Ga2Ti6C in No. 189, neutral hydrogen interstitial, 27 atoms per supercell by HSE06 → density of states within about 0.4 eV of the Fermi level 0.436 states/eV per atom
Bi2YLa3Sb2 in No. 65 by PBEsol → volume 33.2 Å³ per atom
AlMoTiC in No. 186 by PET-OMAD-S (machine-learned potential) → lowest optical phonon at the zone centre (negative if imaginary) 86.97 cm⁻¹
VTaCSi in P-3m1 by r2SCAN → density of states within about 0.4 eV of the Fermi level 0.405 states/eV per atom
PdAu2Cu4Sn5 in P3m1, Li substituting for Cu (site 1 of 4), 1 in 12 by HSE06 → density of states within about 0.4 eV of the Fermi level 0.333 states/eV per atom
TiCu3O4 in P2/m, neutral O vacancy (3-fold site), 32-atom cell, from the pure elements by r2SCAN → formation energy 4.56 eV
chalcopyrite BeSiAs2 in I-42d by HSE06 → density 4.116 g/cm³, mean distance to the nearest neighbour 2.279 Å, lattice constant a 5.326 Å, lattice constant c 10.63 Å, mean distance from As to its 4 nearest neighbours 2.306 Å
Mn3V2Ta in No. 123, (1 0 1) surface plane, 8.3 Å slab by r2SCAN → surface energy 3.56 J/m²
alpha-Bi2Te3, sheet, layer count 1 by rev-vdW-DF2 → mean electron effective mass 0.09 electron masses
RbKSc2As2O in I4mm, (100) surface, 4.3 Å film by PBEsol → surface energy 0.70 J/m²
Co4Ni3 in P63/m, neutral Co vacancy (next to 9 Co and 3 Ni), 28-atom cell, Ni-rich by r2SCAN → formation energy 1.68 eV
NbTaCd2O7 in No. 8 by r²SCAN-L (remark: doubtful: it includes the strain energy of another functional's geometry) → energy of mixing from Cd2Nb2O7 and Cd2Ta2O7 in the C2/m structure -0.389 meV/atom
Ta2WGe3Si3 in C2, (001) surface, 19.8 Å film by r2SCAN → density of states within about 0.2 eV of the Fermi level 0.435 states/eV per atom
B2AsP in P-4m2 by QSGW → median energy of the optical transitions 6.838 eV
AgZr4 in No. 139, cadmium on the silver site, 1 in every 5 substituted by r2SCAN → substitution energy -0.05 eV
ZnPtRhTi in No. 119, (1 0 0) surface plane, 8.0 Å slab by AM05 (remark: doubtful: it includes the strain energy of another functional's geometry) → surface energy 2.57 J/m²